First-principles data

[ωB97M-V without VV10//ωB97X-D3(BJ)] gaseous Cr(CO)4(PMe3), name: tetracarbonyl(trimethylphosphine)chromium (remark: not checked against measurements): mean electronic polarisability at zero frequency = 23.9 Å3
[ωB97M-V without VV10//ωB97X-D3(BJ)] gaseous MnCp(C2Me2)(CO), name: (2-butyne)(carbonyl)(cyclopentadienyl)manganese (remark: not checked against measurements; a ground state's spin is unsure): mean electronic polarisability at zero frequency = 21.4 Å3